Formula; Space group; Case; Method; Remark; Result; expt.
LaAuAsH; P3m1; S substituting for As, 1 in 8; HSE06; -; "calculated width of the largest electronic gap close to E_F 0.739 eV; calculated energy separation between the highest filled and lowest empty states 0.000 eV"; -
Rb2ScAgF6; I4/mmm; Cl substituting for F, 1 in 18; r2SCAN; -; "calculated width of the largest electronic gap close to E_F 3.337 eV; calculated energy separation between the highest filled and lowest empty states 3.337 eV"; -
LuF3; Pm-3m; point defect v_Lu^×, 32 atoms per supercell; r²SCAN0; doubtful; calculated width of the largest electronic gap close to E_F 5.093 eV; -
RbH2SeI; Pmma; point defect Br_I, site fraction 1/8; TASK; -; "calculated width of the largest electronic gap close to E_F 5.617 eV; calculated energy separation between the highest filled and lowest empty states 5.617 eV"; -
Mg3Zn5S5Se3; Pm; Cl substituting for Se (site 3 of 3), 1 in 6; LDA; -; "calculated width of the largest electronic gap close to E_F 1.589 eV; calculated energy separation between the highest filled and lowest empty states 0.000 eV"; -
NaGdSe2; R-3m; point defect S_Se, 12.5% S doping; PBE0-1/3; -; "calculated width of the largest electronic gap close to E_F 3.561 eV; calculated energy separation between the highest filled and lowest empty states 3.561 eV; net spin magnetization integrated over the cell 28 Bohr magnetons; maximum spin magnetic moment on a single atom 7.037 Bohr magnetons"; -
Ag4TiSe4; I-42m; point defect Hf_Ti, site fraction 1/4; N12-SX; -; "calculated width of the largest electronic gap close to E_F 1.818 eV; calculated energy separation between the highest filled and lowest empty states 1.818 eV"; -
SiO2; Ibam; point defect Zn_Si (site 2 of 2), site fraction 1/12; HSE06; -; "calculated width of the largest electronic gap close to E_F 5.028 eV; calculated energy separation between the highest filled and lowest empty states 1.588 eV; net spin magnetization integrated over the cell 2 Bohr magnetons; maximum spin magnetic moment on a single atom 0.667 Bohr magnetons"; undoped SiO2 (phase not stated): band gap = 9.0 eV (indirect)
LiFeAl2O6; C2/m; point defect Mn_Fe, site fraction 1/5; PBEsol+U; not the ground state; "calculated width of the largest electronic gap close to E_F 1.265 eV; calculated energy separation between the highest filled and lowest empty states 0.000 eV"; -
Pb6SSe4Te; P1; point defect v_Se^× (site 2 of 4), 36 atoms per supercell; HSE06; -; "calculated width of the largest electronic gap close to E_F 0.598 eV; calculated energy separation between the highest filled and lowest empty states 0.598 eV"; -
GeP; -; point defect Si_P in a sheet, site fraction 1/18; LDA; doubtful; calculated width of the largest electronic gap close to E_F 0.555 eV; -
Ga3Al3N2P4; Pm; -; LDA; -; "calculated width of the largest electronic gap close to E_F 0.218 eV; calculated energy separation between the highest filled and lowest empty states 0.218 eV"; -